Simulation summary

At the DFT-r2SCAN level, a neutral missing Mo atom in ScMo$_2$Fe$_9$ in R$\bar{3}$m (36-atom cell) (remark: doubtful: a reported test of magnetic order or of stability may not show what is said of it) shows a net spin magnetization integrated over the cell of 54.02 μB.
According to DFT-r2SCAN, a Cd substitutional on Y in BaYF$_5$ in C2/c (1 in 4) has a net spin magnetization integrated over the cell of 1 μB and a largest atomic spin magnetic moment of 0.459 μB.
At the r2SCAN+rVV10 level, a Ni substitutional on Cu (site 3 of 3) in Cu$_3$Ga$_3$Se$_2$Te$_4$ in C2 (16.7% Ni) shows a net spin magnetization integrated over the cell of 1 μB and a largest atomic spin magnetic moment of 0.876 μB.
According to DFT-PBEsol, a Ga substitutional on In (site 1 of 2) in Sc$_4$NiIn$_3$ in P4/mmm (1 in 12) (remark: doubtful) has a net spin magnetization integrated over the cell of 2.696 μB.
At the PBEsol+SOC level, a neutral Mg vacancy (site 6 of 6) in Mg14Ge5O24 in Pbam (86-atom cell) shows a net spin magnetization integrated over the cell of 2 μB, a largest atomic spin magnetic moment of 0.383 μB and a largest orbital moment magnitude on any atom of 0.005 μB.
According to DFT-PBEsol, a Cr substitutional on Cu (site 1 of 2) in CuPtF$_6$ in P$\bar{1}$ (1 in 6) has a net spin magnetization integrated over the cell of 7 μB and a largest atomic spin magnetic moment of 2.447 μB.
According to DD-r2SCANH, a K substitutional on Sr in Sr$_6$TiO$_8$ in Fm$\bar{3}$m (1 in 12) (remark: doubtful) has a net spin magnetization integrated over the cell of 1 μB.
According to DD-RSH-CAM, a neutral missing Cd atom (site 2 of 2) in MgCd$_2$Zn$_3$O$_6$ in Pm (24-atom cell) has a net spin magnetization integrated over the cell of 2 μB and a largest atomic spin magnetic moment of 0.699 μB.
At the DFT-r2SCAN level, a neutral Br vacancy (site 2 of 3) in MoBr4 in C2/m (30-atom cell) shows a net spin magnetization integrated over the cell of 7 μB and a largest atomic spin magnetic moment of 0.951 μB.
At the WC level, a neutral missing Ga atom (next to 3 N and 1 P) in Ga$_2$Al$_3$N$_2$P$_3$ in P1 (30-atom cell) (remark: doubtful: the moment doesn't fit the electron count, so bands are partly filled on this k-mesh) shows a net spin magnetization integrated over the cell of 1.627 μB and a largest atomic spin magnetic moment of 0.422 μB.
At the vdW-DF-cx level, Rh substituting for Te in InSiTe3 in P-31m (1 in 18) shows a net spin magnetization integrated over the cell of 0.996 μB and a largest atomic spin magnetic moment of 0.493 μB.
According to DFT (LDA), a Pb substitutional on In (site 1 of 2) in In$_2$Al$_5$As$_7$ in R3m (1 in 6) (remark: doubtful) has a net spin magnetization integrated over the cell of 0.000 μB and a largest atomic spin magnetic moment of 0.000 μB.
According to DFT-r2SCAN, a Fe substitutional on Li (site 1 of 3) in Li$_7$TaO$_6$ in R3 (1 in 28) has a net spin magnetization integrated over the cell of 3 μB and a largest atomic spin magnetic moment of 3.085 μB.
According to DFT-r2SCAN, a neutral missing Ir atom in IrAlF$_6$ in R$\bar{3}$ (32-atom cell) has a net spin magnetization integrated over the cell of 3 μB and a largest atomic spin magnetic moment of 0.545 μB.
According to revTPSS, a neutral Pd-on-Ca antisite in CaPdO3 in Cmcm (30-atom cell) has a net spin magnetization integrated over the cell of 2 μB and a largest atomic spin magnetic moment of 1.004 μB.
At the TPSS level, a Bi substitutional on Sr in antiferrodistortive SrTiO$_3$ (1 in 8) (remark: doubtful) shows a net spin magnetization integrated over the cell of 0.322 μB and a largest atomic spin magnetic moment of 0.039 μB.
According to DFT-PBEsol, a neutral missing P atom (site 4 of 4) in InAl$_7$P$_4$As$_4$ in Pm (32-atom cell) (remark: doubtful) has a net spin magnetization integrated over the cell of 0.333 μB and a largest atomic spin magnetic moment of 0.033 μB.
According to DFT-PBEsol, a Co substitutional on B in zinc-blende BN (3.7% Co) has a net spin magnetization integrated over the cell of 2 μB and a largest atomic spin magnetic moment of 1.244 μB.
At the DFT-PBEsol level, a Rh substitutional on Ru in Y$_3$RuO$_7$ in C222$_1$ (1 in 4) (remark: not the ground state; doubtful: the cells may be in different spin or electronic states, so their differences needn't come from the stated change) shows a net spin magnetization integrated over the cell of 7 μB.
At the DFT (LDA) level, an As substitutional on O (next to 2 Cd and 2 Zn) in CdZn$_4$O$_5$ in Imm2 (1 in 15) (remark: doubtful) shows a net spin magnetization integrated over the cell of 0.002 μB and a largest atomic spin magnetic moment of 0.000 μB.
According to r2SCAN+rVV10, Zr substituting for Ti in Fe2TiO5 in C2/c (1 in 4) has a net spin magnetization integrated over the cell of 0.000 μB and a largest atomic spin magnetic moment of 3.841 μB.
According to DFT-r2SCAN, a Ga substitutional on Zn (site 1 of 3) in Cd$_2$HgZn$_3$S$_6$ in P3m1 (1 in 12) (remark: doubtful: the moment doesn't fit the electron count, so bands are partly filled on this k-mesh) has a net spin magnetization integrated over the cell of 0.556 μB and a largest atomic spin magnetic moment of 0.107 μB.
At the TASK level, a Mo substitutional on In in InNbO$_4$ in P2/c (1 in 4) shows a net spin magnetization integrated over the cell of 3 μB and a largest atomic spin magnetic moment of 2.551 μB.
According to HSE03, a Bi substitutional on Sn in VSnS$_2$Se$_2$ in P$\bar{3}$m1 (1 in 4) (remark: doubtful: the run may have ended in a false, metastable or unconverged electronic or spin state) has a net spin magnetization integrated over the cell of 4.64 μB and a largest atomic spin magnetic moment of 1.678 μB.